Simulation summary

formula; space group; system; functional; remark; result
interstitial O in amorphous Ga-Zn oxide (Ga:Zn = 5:1); -; charge -1, with O bonded to Ga at 1.88 Å, Ga at 1.97 Å, Zn at 2.09 Å; r²SCAN; a learned potential made the glass; Bader partial charge on that oxygen -1.13 e
dissociation of adsorbed Pt(CH₂CHCH₂) into adsorbed Pt(CH₂CCH₂) and H on Pt(111); -; -; rev-vdW-DF2; this method puts whole depositions too far uphill; reaction energy at infinite separation of the adsorbed species 0.27 eV
pristine tungsten (110) substrate; -; "surface W atom (bonded to 10 W, and to Hf of the adsorbate; level with the adsorbate-free surface's top heavy atom; one of 2 alike) beside intact adsorbed HfCp(NMe2)3, adsorbed at a surface density of 0.88 × 10¹⁴ per cm²"; r2SCAN+rVV10; partly dissociated, with a bond stretched by over 18%; "shortest W–W bond length 2.66 Å; maximum bond distance r_max(W–W) 3.25 Å; d(W–Hf_ads) 3.02 Å"
restructured amorphous Si₃N₄ with fluorine and NH; -; one impact of a neutral 25 eV H atom, vertical incidence, aimed 0.1 Å from the highest Si, line passing 0.69 Å from an F at z = +0.6 Å and 0.10 Å from an Si at z = −0.8 Å (z up from the top), slab 0 K, at the projectile's peak force; r²SCAN; "not checked against measurements; one trajectory, not a mean; a learned potential made the glass"; potential energy with respect to the substrate at rest and the projectile at infinite separation 19.51 eV
first transition state in the aqueous cleavage of the Si-O bond of Si(OH)3-OC(O)CH3 (a cluster model of deposited SiO2) by F⁻; -; "3 further explicit waters, etchant at 1 mol/L, associative path; at this point: Si-F forms"; B3LYP-D4/C-PCM; -; "Si–O(leaving group) distance 1.712 Å; magnitude of the imaginary frequency ν‡ 164 cm^-1; Si···F distance for the bond being formed 2.342 Å; angle between the forming bond and the leaving-group bond 176 deg"
pristine rhodium (111) substrate; -; "Si atom (in C4H10NSi; bonded to N, and to 3 Rh of the surface) of reacted SiH3(NEt2) (split into C4H10NSi (on Rh) and 3 × H (on Rh)), adsorbed at a surface density of 1.01 × 10¹⁴ per cm²"; PBEsol ΔSCF on r2SCAN+rVV10 geometries; "its lab check passed, but had no case like this; other products may be lower"; Si 2p3/2 core-level binding energy relative to EF (calibrated against one experimental peak) 99.48 eV
amorphous In-Ga oxide (In:Ga = 2:1); -; "In atom (with a share of the trapped electrons; neighbours O at 2.17, 2.23, 2.31 and 2.34 Å; nearest metal Ga at 2.76 Å; 1.94 Å from the defect) at an O vacancy holding one H (charge -1; as H on metal; the missing O was bonded to 1 In and 2 Ga; nearest metals Ga at 1.7 Å, Ga at 1.9 Å, In at 1.9 Å, In at 3.2 Å and In at 3.3 Å)"; r²SCAN; "not checked against measurements; a learned potential made the glass; it may ionize in a larger cell; metals trap two of the electrons, and in HSE06 such forms are almost never as stable as charge +1; without the cell's charged background, about 0.2 eV higher per unit of positive charge; with the core hole its sign may differ"; "initial-state In 1s core-level binding energy shift relative to the In average in the defect-free film 0.36 eV; initial-state indium 1s core-electron binding energy minus that of the same atom without the defect 0.00 eV"
cubic rocksalt (B1) AlN with beryllium and hafnium substituting 8.33% and 8.33% of the cations, respectively; -; no applied stress, one SQS realization with cell contents Al₄₀Be₄Hf₄N₄₈; GGA-PBEsol; the same calculation in r2SCAN+rVV10 missed its lab check; total energy relative to the wurtzite structure 178.0 meV per formula unit
O on N's site with added H near the interface of Si3N4 on the polar faces of GaN; -; 1.4 Å into the GaN from interface 1, the Ga face, (0001), of GaN against Si3N4; HSE; "one site in one model; includes a wider rearrangement of the stack; not checked against measurements"; binding energy Eb referenced to an isolated H atom, positive for a bound state, with the defect charge unchanged at +1 -0.13 eV
amorphous In-Ga-Zn-O (In:Ga:Zn = 1:3:6); -; "O atom (bonded to 2 In and 1 Ga; 3.42 Å from the defect) at an O vacancy (charge +2; the missing O was bonded to 2 Ga and 1 Zn; nearest metals Ga at 2.0 Å, Zn at 2.5 Å, Zn at 3.1 Å, Ga at 3.2 Å and Zn at 3.4 Å)"; HSE06 on r2SCAN geometries; "such values missed their lab check; a learned potential made the glass; includes a lasting rearrangement of the glass"; ¹⁷O quadrupolar coupling constant C_Q 3.29 MHz
polar Pca2_1 Hf₀.₅Zr₀.₅O₂(001) slab between the Zr faces of two ZrB₂(0001) electrodes shorted together; -; 8 cation planes thick, ordered alloy, AlB2-type ZrB2 strained to fit the film, abrupt single-domain model, polarization counted from cubic fluorite, polarized from bottom to top, with one O moved from the film's outermost layer into the electrode at the bottom interface, one per 79 Å², neutral cell, planes counted from the interface that the polarization points away from; r2SCAN+rVV10; "not checked against measurements; the film became distorted at an interface"; "out-of-plane polar cation–anion displacement δz in cation plane 2 0.24 Å; out-of-plane polar cation–anion displacement δz in cation plane 3 0.26 Å; out-of-plane polar cation–anion displacement δz in cation plane 4 0.26 Å; out-of-plane polar cation–anion displacement δz in cation plane 5 0.26 Å; out-of-plane polar cation–anion displacement δz in cation plane 6 0.26 Å; out-of-plane polar cation–anion displacement δz in cation plane 7 0.17 Å"
germanium in place of an tantalum atom in amorphous Ru₃₇Ta₃₇N₂₆; -; mean of the per-site values; r²SCAN; "not checked against measurements; a learned potential made the glass; only 1 site gave a value; sites were chosen for an easy hop of the host's atom"; hopping barrier to a neighbouring vacant Ta site 0.66 eV
O vacancy with 2 La in place of 2 Hf beside it near the interface of amorphous HfO2 on monolayer WS2; -; z = 1.1 Å into amorphous HfO₂, with z = 0 at interface 1; HSE06+D3(BJ); "one site in one model; this method missed its lab check"; one third of the trace of the 17O hyperfine tensor A, atom with the most spin, charge state +1 -74.9 MHz
Ruddlesden-Popper Sr₄Ti₃O₁₀ with 1 La and 1 Na substituting for Sr per 2 formula units; -; lowest-energy configuration found, zero stress, SG P1, ideal RP axes a ≤ b, single-domain, 0 K, strain held fixed; r2SCAN+rVV10 with PBEsol's Born charges and ε∞; "this method missed its lab check; the Ruddlesden-Popper cell can't hold tilts that may lower it; the cell is polar, so this may be a frozen ferroelectric's response"; "effective dielectric constant along the b axis over a ±1 MV/cm field range 123; polarisation response to a 1 MV/cm field along b, in the less polarisable sense 10.23 μC/cm²; energy stored per unit volume in a 1 MV/cm field along the stiffer of the ±b directions 4.66 J/cm³"
Ti₂AlN; P6₃/mmc, hexagonal; vanadium diffusion by exchange with a vacancy, on the Al sublattice, in a pair with one Al vacancy; r²SCAN; not checked against measurements; vacancy–solute binding energy, positive for attraction 0.03 eV
a rearranged form of amorphous SiO2 with free OH, after adsorbing 1.4 HCl per nm²; -; 1.45 nm² cell; r2SCAN+rVV10; "a rebuilt layer, which a real surface needn't reach; from a provisional projection; one patch of a glass that a learned potential made"; "mean ICOHP of the intact O–Si back bonds before modification, for surface O bonded to 1 H of the added atoms -8.95 eV; back-bond strength as mean ICOHP after modification, intact O–Si bonds of surface O bonded to 1 added H -9.34 eV"
Co (cobalt); P6₃/mmc, hexagonal; free-standing (0001) nanofilm (thickness 3.96 nm), 20-layer slab at 300 K, current in the [11-20] direction; GGA-PBEsol; not checked against measurements; "ballistic conductance per unit width at E − EF = -0.2 eV 54.4 G₀/nm; ballistic conductance per unit width at E − EF = -0.1 eV 55.5 G₀/nm; ballistic conductance per unit width at E − EF = +0.1 eV 59.1 G₀/nm; ballistic conductance per unit width at E − EF = +0.2 eV 61.8 G₀/nm"
Cu (copper); Fm-3m, cubic; randomly distributed substitutional As on Cu sites, concentration of 12.0 per 100 host sites, no thermal vibrations, isotropic average; PBEsol + Kubo-Greenwood; -; "ρ0 56.3 μΩ cm; residual resistivity per unit defect concentration 4.7 μΩ cm per % of sites"
wurtzite AlN; P63mc; vanadium (V, which isn't a vacancy) on Al's site, net spin 1 μB at charge +1 and 2 μB at charge 0; DD-r2SCAN; such values missed their lab check; "relaxation energy in charge state +1, from the equilibrium geometry of charge state 0 0.86 eV; Huang–Rhys factor on the q = +1 potential energy surface, starting from the q = 0 structure 9.5; effective harmonic phonon energy of the q = +1 potential energy curve in the +1/0 configuration coordinate diagram 86 meV; relaxation energy in charge state 0, from the equilibrium geometry of charge state +1 0.88 eV; Huang–Rhys factor on the q = 0 potential energy surface, starting from the q = +1 structure 10; effective harmonic phonon energy of the q = 0 potential energy curve in the +1/0 configuration coordinate diagram 82 meV"
near-interfacial germanium vacancy in a SiO₂/Si₀.₇₅Ge₀.₂₅ heterostructure ((110) orientation, Si₀.₇₅Ge₀.₂₅ strained to match Si); -; d = 8.7 Å into Si₀.₇₅Ge₀.₂₅, interface 1, 2 Ge + 2 Si neighbours bonded to the site, EF at VBM of Si₀.₇₅Ge₀.₂₅, Ge reference; HSE; "one site in one model; not checked against measurements"; "E^f (q = +2) 4.11 eV; E^f (q = +1) 3.80 eV; E^f (q = 0) 3.62 eV; E^f (q = -1) 4.10 eV; E^f (q = -2) 4.94 eV; E^f (q = -3) 6.15 eV"
loss of one H atom from adsorbed CH₃CH(CH₃)OH to the Mo(110) surface, leaving CH₃C(CH₃)OH* and H*, at a fluorine precoverage of 10.7 atoms per nm²; -; in-plane cell area 1.12 nm²; r2SCAN+rVV10//rev-vdW-DF2; "the same calculation in rev-vdW-DF2 missed its lab check on clean surfaces' barriers; the layer has a lower arrangement that the search missed; the barrier may be too high, as the path starts above the reactants' lowest state; the barrier may be too low, as DFT didn't follow the whole path; any barrier to entering the layer is left out"; ETS relative to the gas-phase reactant 0.08 eV
diamond-cubic germanium; Fd-3m, cubic; substitutional Pd (PdGe), using measured cell parameters, net charge -2; r²SCAN; "such values missed their lab check; the ground state's spin is unsure; one k-point can split like atoms by about 0.3 eV"; "initial-state Ge 2p core-level binding energy shift relative to pristine bulk for an atom 2.4 Å from the defect center (3rd highest value among 3 inequivalent site types at that distance) -1.09 eV; initial-state Ge 2p core-level binding-energy shift relative to the perfect crystal, averaged over 2 atoms 2.4 Å from the defect center (2nd highest value among 3 site types at that distance) -0.97 eV; initial-state Ge 2p BE shift vs. pristine bulk (one atom at 2.4 Å from the defect center, highest-valued of 3 distinct environments there) -0.57 eV; average change in germanium 2p binding energy from its perfect-crystal value for 2 atoms 3.8 Å from the defect center (initial-state approximation) -0.36 eV; average change in germanium 2p binding energy from its perfect-crystal value for 2 atoms 3.9 Å from the defect center (initial-state approximation) -0.52 eV; initial-state Ge 2p core-level binding energy shift relative to pristine bulk for an atom 4.0 Å from the defect center (3rd highest value among 3 inequivalent site types at that distance) -0.60 eV"
O/Ru(0001) at θ = 1/4 ML, hcp hollow sites, (2×2); -; "band of the C-C stretch of CH bonded to two C and Pt (mixed with the bend of CH bonded to two C and Pt; antisymmetric deformation of CH3 bonded to Pt; the highest in wavenumber of 4 such; one mode per cell) at the reacting site after the step Pt(MeCp)Me3 → C9H15Pt* + H* (Pt(MeCp)Me3 dissociates at a C-H bond of the ring's methyl), in-plane cell area of 1.0 nm²"; r2SCAN+rVV10; "such values missed their lab check in r2SCAN+rVV10; the product may have lower forms"; "ν̃_harm 1446 cm^-1; harmonic wavenumber with deuterium substituted for hydrogen 1370 cm^-1"
gas-phase ligand exchange between ZrH₃F and SiH₄ to form ZrH₄ and SiH₃F; -; -; collision-limit rate theory on PBE0-D3(BJ)//ωB97X-D3(BJ); "not checked against measurements; no saddle was found, and the real rate may be far lower"; "upper limit to log₁₀ k at 100 °C (high-pressure limit, k in cm³ molecule⁻¹ s⁻¹) -27.6; upper limit to log₁₀ k at 200 °C (high-pressure limit, k in cm³ molecule⁻¹ s⁻¹) -23.7; upper limit to log₁₀ k at 300 °C (high-pressure limit, k in cm³ molecule⁻¹ s⁻¹) -21.2; upper limit to log₁₀ k at 400 °C (high-pressure limit, k in cm³ molecule⁻¹ s⁻¹) -19.4"
4H-silicon carbide; -; substitutional Mg impurity at the Si site neighboring a substitutional vanadium impurity at the Si site, 4H polytype, charge -2, spin 1/2, on the quasi-cubic site of Si and the quasi-cubic site of Si, about C1 symmetry, nucleus: Si with 4 C at 1.86 to 1.89 Å, 3.07 Å from the atom with the most spin, mean of 2 alike; HSE; -; "net spin within the atom's Voronoi cell 0.009 electrons; PAW-sphere s spin population of the atom 0.004 electrons; l = 1 component of the spin population in the atom's PAW sphere 0.004 electrons"
m-HfO₂(010) between Pt(111) electrodes; -; "Hf atom (bonded to 4 O at 1.97 to 2.08 Å, 1 Pt at 2.67 Å and 1 N at 2.74 Å; bonded to the added N; 2.5 Å into the monoclinic HfO2(010) from the electrode's outer plane) at interstitial N (1.2 Å outside the electrode's outer plane) in a stack"; r2SCAN ΔSCF; "atoms' shifts narrowly missed their lab check; one small model of the interface; the frozen core made Hf's shifts 21% too large in test molecules"; Hf 4f core-level shift relative to the same atom in the defect-free structure 0.31 eV
hydroxylated β-Ga2O3(010), with 5.8 terminal OH and 5.8 bridging OH per nm²; -; "Al atom (in AlCl2; bonded to 2 Cl, and to 3 O of the surface) of the adsorbed product of the step O-H* + AlCl3 → O-AlCl2* + HCl, coverage 0.73 per nm²"; PBEsol ΔSCF on r2SCAN+rVV10 geometries; "not checked against measurements; the product may have lower forms"; Al 2p3/2 core-level shift with respect to Al bound to 3 Cl atoms in gaseous AlCl₃ -2.87 eV
gaseous SnMe3(Me-amd); -; name: (N,N'-dimethylacetamidinato)trimethyltin; binary-encounter-Bethe (BEB) theory on G0W0 levels//ωB97X-D3(BJ); not checked against measurements; electron kinetic energy at the ionisation cross-section peak (E_peak) 70 eV
amorphous Ga-Zn-O with Ga:Zn = 1:5; -; "O atom (bonded to 1 Ga and 3 Zn; to 1 Ga and 2 Zn without the defect; 3.10 Å from the defect) at an O vacancy (charge 0; the missing O was bonded to 4 Zn; nearest metals Zn at 1.3 Å, Zn at 1.7 Å, Zn at 1.8 Å, Zn at 2.9 Å and Zn at 3.5 Å)"; r²SCAN; "such values missed their lab check; a learned potential made the glass; the sign means little, as η is near 1"; "¹⁷O quadrupolar coupling constant C_Q -2.98 MHz; EFG asymmetry parameter η 0.97"
subsurface interstitial O under the Si-terminated hexagonal MoSi2(10-11) surface; -; the most weakly bound atom of an adsorbed layer of 5.6 O atoms/nm² (4 per cell), with the others left on the surface, most stable site 2.15 to 4.3 Å deep; RPBE on rescaled rev-vdW-DF2 geometries; the same calculation in rev-vdW-DF2 missed its lab check on pure metals; energy relative to adsorbed O 3.42 eV
single Ti adatom on a free-standing 2H-WSe₂ monolayer biaxially strained by −2% (compressive); -; -; rev-vdW-DF2; "the same atoms are lower as another defect; not checked against measurements"; binding energy of the free neutral atom to the sheet (positive if bound) 1.77 eV
gas-phase ion-pair formation e⁻ + SePhCl → SePh⁺ + Cl⁻ + e⁻; -; -; ωB97M-V//ωB97X-D3(BJ); not checked against measurements; 0 K thermochemical threshold energy 7.15 eV